Computed values

crystal & system & theory & remark & Ru–N separation at the saddle point for the bond that forms [angstrom] & O–Si separation at the saddle point for the bond that forms [angstrom] & N–Si separation at the saddle point for the bond that breaks [angstrom] & lower limit of the transition-state imaginary frequency [cm^-1] \\
\hline
a-Si$_{3}$N$_{4}$ with 4.3 F/nm² and 4.3 NH/nm² & reaction RuO4 → RuO4* (with its Ru=O added across a bond of the surface's Si, which opens), 1.16 nm² cell & r2SCAN+rVV10 & one patch of a glass that a learned potential made; the slab has a lower form & 2.24 & 1.88 & 1.89 & 37 \\